formula & space group & theory & result \\
\hline
InMnCeCl₆ & P3̄1c & r2SCAN+U+rVV10 shifted to the HSE06 gap & long-wavelength refractive index 1.72; optical permittivity ε_opt 2.95; index of refraction at 589 nm 1.74; optical anisotropy Δn in the long-wavelength limit 0.017; birefringence at 589 nm 0.017; Abbe number 43 \\
FeCoMgO₄ & P4₁22 & r2SCAN+U shifted to the HSE06 gap & long-wavelength refractive index 2.16; optical permittivity ε_opt 4.69; index of refraction at 589 nm 2.26; optical anisotropy Δn in the long-wavelength limit 0.021; birefringence at 589 nm 0.025; Abbe number 16 \\
VYO₃ & P2₁/c & r2SCAN+U shifted to the HSE06 gap & long-wavelength refractive index 2.15; optical permittivity ε_opt 4.62; index of refraction at 589 nm 2.23; optical anisotropy Δn in the long-wavelength limit 0.102; birefringence at 589 nm 0.180; Abbe number 14 \\
double perovskite La2CoFeO6 & P21/c & r2SCAN+U shifted to the HSE06 gap & long-wavelength refractive index 2.35; optical permittivity ε_opt 5.54; index of refraction at 589 nm 2.47; optical anisotropy Δn in the long-wavelength limit 0.030; birefringence at 589 nm 0.035; Abbe number 14 \\
RbMnH2Cl8 & P-1 & r2SCAN+U+rVV10 shifted to the HSE06 gap & long-wavelength refractive index 2.21; optical permittivity ε_opt 4.98; index of refraction at 589 nm 2.18; optical anisotropy Δn in the long-wavelength limit 0.695; birefringence at 589 nm 0.610; photon energy at which the direct absorption coefficient reaches 1 μm⁻¹ 1.30 eV \\
NpLiCl₆ & C2/m & r2SCAN+rVV10 shifted to the HSE06 gap & long-wavelength refractive index 1.93; optical permittivity ε_opt 3.72; index of refraction at 589 nm 2.02; optical anisotropy Δn in the long-wavelength limit 0.064; birefringence at 589 nm 0.088; photon energy at which the direct absorption coefficient reaches 1 μm⁻¹ 3.00 eV \\
Sr3Fe(CN)3 & P-3 & r2SCAN shifted to the HSE06 gap & long-wavelength refractive index 2.53; optical permittivity ε_opt 6.46; index of refraction at 589 nm 2.68; optical anisotropy Δn in the long-wavelength limit 0.431; birefringence at 589 nm 1.051; photon energy at which the direct absorption coefficient reaches 1 μm⁻¹ 1.34 eV \\
CoCeF₆ & R3̄m & r2SCAN+U shifted to the HSE06 gap & long-wavelength refractive index 1.61; optical permittivity ε_opt 2.59; index of refraction at 589 nm 1.86; photon energy at which the direct absorption coefficient reaches 1 μm⁻¹ 2.24 eV; calculated absorption onset relative to the band gap 0.17 eV; photon energy at which the direct absorption coefficient reaches 10 μm⁻¹ 2.28 eV \\
Rb₈Br₃Cl₄ & C2/m & r2SCAN+rVV10 shifted to the HSE06 gap & long-wavelength refractive index 1.83; optical permittivity ε_opt 3.36; index of refraction at 589 nm 1.40; optical anisotropy Δn in the long-wavelength limit 0.067; birefringence at 589 nm 0.258; photon energy at which the direct absorption coefficient reaches 1 μm⁻¹ 0.85 eV \\
Cs₈Br₄Cl₃ & C2/m & r2SCAN+rVV10 shifted to the HSE06 gap & long-wavelength refractive index 1.83; optical permittivity ε_opt 3.36; index of refraction at 589 nm 1.41; optical anisotropy Δn in the long-wavelength limit 0.035; birefringence at 589 nm 0.033; photon energy at which the direct absorption coefficient reaches 1 μm⁻¹ 0.84 eV \\
NiBa₃O₄ & R3̄ & r2SCAN+U shifted to the HSE06 gap & long-wavelength refractive index 1.96; optical permittivity ε_opt 3.85; index of refraction at 589 nm 2.01; optical anisotropy Δn in the long-wavelength limit 0.048; birefringence at 589 nm 0.060; Abbe number 25 \\
Ti₃TeCl₇ & P3m1 & r2SCAN+U+rVV10 shifted to the HSE06 gap & long-wavelength refractive index 2.13; optical permittivity ε_opt 4.53; index of refraction at 589 nm 2.37; optical anisotropy Δn in the long-wavelength limit 0.138; birefringence at 589 nm 0.337; photon energy at which the direct absorption coefficient reaches 1 μm⁻¹ 2.36 eV \\
HoVO3 & P21/c & r2SCAN+U shifted to the HSE06 gap & long-wavelength refractive index 2.15; optical permittivity ε_opt 4.61; index of refraction at 589 nm 2.23; optical anisotropy Δn in the long-wavelength limit 0.090; birefringence at 589 nm 0.162; Abbe number 14 \\
ZrICl₂ & Cmcm & r2SCAN+rVV10 shifted to the HSE06 gap & long-wavelength refractive index 3.17; index of refraction at 589 nm 1.48 \\
Na3Ir2O6 & R-3 & r2SCAN shifted to the HSE06 gap & long-wavelength refractive index 3.25; index of refraction at 589 nm 1.82 \\
OsSnLi₄O₆ & C2 & r2SCAN shifted to the HSE06 gap & long-wavelength refractive index 2.24; optical permittivity ε_opt 5.07; index of refraction at 589 nm 2.11; optical anisotropy Δn in the long-wavelength limit 0.528; birefringence at 589 nm 0.937; photon energy at which the direct absorption coefficient reaches 1 μm⁻¹ 1.84 eV \\
PuCl2F & R3m & r2SCAN+rVV10 shifted to the HSE06 gap & long-wavelength refractive index 1.78; optical permittivity ε_opt 3.16; index of refraction at 589 nm 1.80; optical anisotropy Δn in the long-wavelength limit 0.046; birefringence at 589 nm 0.054; Abbe number 38 \\
ferrous sulfide & Cmme & r2SCAN+rVV10 shifted to the HSE06 gap & long-wavelength refractive index 2.82; optical permittivity ε_opt 8.12; index of refraction at 589 nm 3.23; optical anisotropy Δn in the long-wavelength limit 0.932; birefringence at 589 nm 1.495; photon energy at which the direct absorption coefficient reaches 1 μm⁻¹ 2.24 eV \\
IrCa₂SrO₅ & Immm & r2SCAN shifted to the HSE06 gap & long-wavelength refractive index 3.43; index of refraction at 589 nm 1.42 \\
TlCsSe₄ & Cm & r2SCAN+rVV10 shifted to the HSE06 gap & long-wavelength refractive index 5.05; index of refraction at 589 nm 2.83 \\
CrO₂F₂ & C2/m & r2SCAN+rVV10 shifted to the HSE06 gap & long-wavelength refractive index 1.85; optical permittivity ε_opt 3.52; index of refraction at 589 nm 1.95; optical anisotropy Δn in the long-wavelength limit 0.693; birefringence at 589 nm 0.910; photon energy at which the direct absorption coefficient reaches 1 μm⁻¹ 3.20 eV \\
RbOsV2O8 & P-1 & r2SCAN shifted to the HSE06 gap & long-wavelength refractive index 2.18; optical permittivity ε_opt 4.75; index of refraction at 589 nm 2.51; optical anisotropy Δn in the long-wavelength limit 0.215; birefringence at 589 nm 0.738; photon energy at which the direct absorption coefficient reaches 1 μm⁻¹ 2.04 eV \\
Cs2Hg2GeBr4 & I4/mmm & r2SCAN+rVV10 shifted to the HSE06 gap & long-wavelength refractive index 3.86 \\
VInSe₃ & P2₁/m & r2SCAN shifted to the HSE06 gap & long-wavelength refractive index 3.07; optical permittivity ε_opt 9.40; index of refraction at 589 nm 3.79; optical anisotropy Δn in the long-wavelength limit 0.010; birefringence at 589 nm 0.897; photon energy at which the direct absorption coefficient reaches 1 μm⁻¹ 1.18 eV \\